Compound, Space group, Case, Method, Remark, Total-energy difference E − E_I4/mmm [meV per atom]
Cu3Pd, P63/mmc, -, HSE03, doubtful: it includes the strain energy of another functional's geometry, -2.55
hcp In, P63/mmc, started as Cmcm, PET-OMAD-S (machine-learned potential), doubtful, 10.58
MoNi3, P63/mmc, -, BLYP, doubtful: it includes the strain energy of another functional's geometry, 30.26
BaMg2As2, Fddd, -, WC, doubtful: it includes the strain energy of another functional's geometry, 35.44
BaMg2P2, Fddd, -, DFT (PBEsol), -, 31.28